Calculated properties

## CuRhZrSi2 (space group I-4m2), Au on the Cu site (AuCu), 1 in 5
GGA-PBEsol results
electronic DOS in a window of about ±0.4 eV centered on the Fermi energy: 0.470 states/eV per atom